According to optB88-vdW//rev-vdW-DF2, the elementary step Al(CH3)3* → Al(CH3)2* + CH3* over the Al termination of θ-CuAl2(001) in the presence of 6.8 preadsorbed CH3 species per nm² (simulation cell of 1.46 nm² in the surface plane) (remark: the same calculation in rev-vdW-DF2 missed its lab check on clean surfaces' barriers; the surface itself rearranges; the layer rearranges into a higher form than its reference, and a lower one may exist; it binds differently on the clean surface) has an energy of the transition state less that on the clean surface, both relative to the gas of 1.34 eV.

At the r2SCAN+rVV10//rev-vdW-DF2 level, the reaction Rh(cod)(Cp)* → Rh(cyclo[CH2CH2CHCHCH2CHCHCH])(Cp)* + H* on Rh(111) precovered with 3.8 NH per nm² (1.57 nm² cell, cod: 1,5-cyclooctadiene) (remark: the same calculation in rev-vdW-DF2 missed its lab check on clean surfaces' barriers; the slab's lower magnetic state isn't used; it binds differently on the clean surface) shows an energy of the transition state less that on the clean surface, both relative to the gas of 0.37 eV.

At the RPBE//rev-vdW-DF2 level, the reaction Mo((CH3)3CN)2(N(CH3)2)2* → Mo((CH3)3CN)2(CH3NCH2)(N(CH3)2)* + H* on Mo(110) precovered with 3.4 N(CH3)2 per nm² (simulation cell of 1.75 nm² in the surface plane) (remark: the layer rearranges into a higher form than its reference, and a lower one may exist; it binds differently on the clean surface) shows an energy of the transition state less that on the clean surface, both relative to the gas of 6.61 eV.

According to r2SCAN+rVV10//rev-vdW-DF2, the reaction H2* → 2 H* on Ni/Si-terminated NiSi(111) precovered with 2.6 Si per nm² (simulation cell of 1.16 nm² in the surface plane) (remark: the same calculation in rev-vdW-DF2 missed its lab check on clean surfaces' barriers; it binds differently on the clean surface) has an energy of the transition state less that on the clean surface, both relative to the gas of 0.35 eV.

According to r2SCAN+rVV10//rev-vdW-DF2, the reaction Ru(C6H6)(chd)* → Ru(C6H6)* + chd* on Ru(0001) precovered with 7.5 O per nm² (1.59 nm² cell, chd: 1,3-cyclohexadiene) (remark: the same calculation in rev-vdW-DF2 missed its lab check on clean surfaces' barriers; the clean surface's value is doubtful; it binds differently on the clean surface) has an energy of the transition state less that on the clean surface, both relative to the gas of 2.51 eV.

According to rev-vdW-DF2, MoF6(ads) → MoF5(ads) + F(ads) on MoSi2(112) (tetragonal, Si termination, H precoverage 7.3 nm⁻²) (simulation cell of 1.24 nm² in the surface plane) (remark: this method missed its lab check on clean surfaces' barriers; the surface itself rearranges; the layer rearranges into a higher form than its reference, and a lower one may exist; the saddle is mainly another motion than the bond's breaking; the clean surface's value is doubtful) has an energy of the transition state less that on the clean surface, both relative to the gas of 0.40 eV.

According to r2SCAN+rVV10//rev-vdW-DF2, the reaction SiH(CH3)3* → Si(CH3)3* + H* on Ir(111) precovered with 11.6 F per nm² (1.03 nm² cell) (remark: the same calculation in rev-vdW-DF2 missed its lab check on clean surfaces' barriers; the clean surface's value is doubtful; it binds differently on the clean surface; the top lies below the separated reactants or products) has an energy of the transition state less that on the clean surface, both relative to the gas of -2.37 eV.

At the rev-vdW-DF2 level, SiH3Cl* → SiH2Cl* + H* on Si-terminated CoSi2(111) with 16.1 Si/nm² preadsorbed (simulation cell of 1.12 nm² in the surface plane) (remark: this method missed its lab check on clean surfaces' barriers; DFT didn't follow the whole path; the clean surface's value is doubtful; it binds differently on the clean surface) shows an energy of the transition state less that on the clean surface, both relative to the gas of 0.27 eV.